First-principles data

Within r2SCAN+rVV10, the reaction GeH3* + H* → GeH2* + H2(g) (elimination from an adsorbed fragment; the group's H leaves with the other site's H) at neighbouring atoms of two dimers in one row (Ge-GeH3 and Ge-H) on Si(001)-(2×1):H surface, apart from the reacting sites (2.36 nm² surface cell) is found to have a H-H distance at the transition state (a bond that the reaction forms) of 0.77 Å, a Ge-H distance at the transition state (a bond that the reaction breaks, shorter of two) of 2.50 Å, a Ge-H distance at the transition state (a bond that the reaction breaks, longer of two) of 2.53 Å and a lower bound on the transition state's imaginary frequency of 211 cm-1.
The reaction H* + H* → H2(g) (recombinative desorption) at neighbouring atoms of two dimers in one row (Si-H and Si-H) on otherwise clean Si(001)-2×1 with its in-plane lattice constant strained by −3.0% (2.22 nm² surface cell) was studied in r2SCAN+rVV10, where its H-H distance at the transition state (a bond that the reaction forms) equals 0.89 Å, its Si-H distance at the transition state (a bond that the reaction breaks, shorter of two) equals 1.90 Å, its Si-H distance at the transition state (a bond that the reaction breaks, longer of two) equals 2.00 Å and its lower bound on the transition state's imaginary frequency equals 315 cm-1.
The reaction H* + H* → H2(g) (recombinative desorption) at the two atoms of one dimer (Si-H and Si-H) on H-terminated Si(001)-(2×1) with one subsurface Sn atom directly below the reaction site (2.36 nm² surface cell) was studied in r2SCAN+rVV10, where its H-H distance at the transition state (a bond that the reaction forms) equals 0.97 Å, its Si-H distance at the transition state (a bond that the reaction breaks, shorter of two) equals 1.68 Å, its Si-H distance at the transition state (a bond that the reaction breaks, longer of two) equals 2.08 Å and its lower bound on the transition state's imaginary frequency equals 867 cm-1.
The reaction N-AlMe(OiPr)* + H → N-Al(OiPr)(CH2)* + H2 (hydrogen abstraction by a radical; following N-H* + AlMe2(OiPr) → N-AlMe(OiPr)* + CH4; the grafted Al is bonded to one N and one NH2 of the surface) on AlN(10-10) with NH2 on every surface Al and H on every surface N, one per atom (0.93 nm² surface cell) was studied in r2SCAN+rVV10, where its H-H distance at the transition state (a bond that the reaction forms) equals 0.95 Å, its C-H distance at the transition state (a bond that the reaction breaks) equals 1.33 Å and its lower bound on the transition state's imaginary frequency equals 1037 cm-1.
Within r2SCAN+rVV10, the reaction SiH4(g) + H* → SiH3* + H2(g) (exchange with a surface group; the molecule's H atom bonds to the surface group's H atom, and the rest of the molecule stays on the surface) at a surface P atom on H-covered In0.5Ga0.5P(001)-2×2 (one H atom per surface dimer, 1.28 nm² supercell) (remark: one random arrangement of the alloy) is found to have a H-H distance at the transition state (a bond that the reaction forms) of 0.97 Å, a Si-H distance at the transition state (a bond that the reaction breaks) of 1.77 Å, a P-H distance at the transition state (a bond that the reaction breaks) of 1.82 Å and a lower bound on the transition state's imaginary frequency of 822 cm-1.
The reaction H* + H* → H2(g) (recombinative desorption) at the two atoms of one dimer (Si-H and C-H) on Si(001)-2x1:H (2.36 nm² surface cell) was studied in r2SCAN+rVV10, where its H-H distance at the transition state (a bond that the reaction forms) equals 0.91 Å, its Si-H distance at the transition state (a bond that the reaction breaks) equals 1.75 Å, its C-H distance at the transition state (a bond that the reaction breaks) equals 1.83 Å and its lower bound on the transition state's imaginary frequency equals 1033 cm-1.
The reaction H* + H* → H2(g) (recombinative desorption) at neighbouring atoms of two dimers in one row (Si-H and Si-H) on Si(001)-2×1 surface with a single subsurface Sb atom beneath the reactive site, otherwise clean (2.36 nm² surface cell) was studied in r2SCAN+rVV10, where its H-H distance at the transition state (a bond that the reaction forms) equals 0.81 Å, its Si-H distance at the transition state (a bond that the reaction breaks, shorter of two) equals 2.16 Å, its Si-H distance at the transition state (a bond that the reaction breaks, longer of two) equals 2.23 Å and its lower bound on the transition state's imaginary frequency equals 193 cm-1.
Within r2SCAN+rVV10, the reaction N-H* + SiH(NMe2)3 → N-Si(NMe2)3* + H2 (SiH(NMe2)3 = tris(dimethylamino)silane) on amorphous Si3N4 with 4.3 NH2 and 4.3 NH per nm² (1.16 nm² cell) (remark: one patch of a glass that a learned potential made; the slab has a lower form) is found to have a H-H distance at the transition state (a bond that the reaction forms) of 1.19 Å, a Si-N distance at the transition state (a bond that the reaction forms) of 1.86 Å, a N-H distance at the transition state (a bond that the reaction breaks) of 1.18 Å, a Si-H distance at the transition state (a bond that the reaction breaks) of 1.91 Å and a lower bound on the transition state's imaginary frequency of 1034 cm-1.
The reaction H2O(g) + H* → OH* + H2(g) (exchange with a surface group; the molecule's H atom bonds to the surface group's H atom, and the rest of the molecule stays on the surface) at a surface Ga atom on H-covered (0001) surface of GaN (three-quarters of the surface atoms H-terminated, A = 1.05 nm² per cell) was studied in r2SCAN+rVV10 (remark: the saddle covers only part of the step), where its H-H distance at the transition state (a bond that the reaction forms) equals 0.75 Å, its O-H distance at the transition state (a bond that the reaction breaks) equals 2.36 Å, its Ga-H distance at the transition state (a bond that the reaction breaks) equals 2.56 Å and its lower bound on the transition state's imaginary frequency equals 136 cm-1.
Within r2SCAN+rVV10, the reaction H* + H* → H2(g) (recombinative desorption) at an adatom and the nearest rest atom (N-H and In-H) on H-covered InN(0001)-(2×2) surface with N adatoms (1.30 nm² surface cell) is found to have a H-H distance at the transition state (a bond that the reaction forms) of 0.91 Å, a N-H distance at the transition state (a bond that the reaction breaks) of 1.50 Å, a In-H distance at the transition state (a bond that the reaction breaks) of 2.71 Å and a lower bound on the transition state's imaginary frequency of 791 cm-1.
Within r2SCAN+rVV10, the reaction O-H* + AsH3 → O-AsH2* + H2 on dried amorphous SiO2, with strained, exposed Si and 1.4 free OH per nm² (1.45 nm² cell) (remark: one patch of a glass that a learned potential made; the slab has a lower form) is found to have a H-H distance at the transition state (a bond that the reaction forms) of 0.86 Å, a As-O distance at the transition state (a bond that the reaction forms) of 2.34 Å, a O-H distance at the transition state (a bond that the reaction breaks) of 1.45 Å, a As-H distance at the transition state (a bond that the reaction breaks) of 1.99 Å and a lower bound on the transition state's imaginary frequency of 1046 cm-1.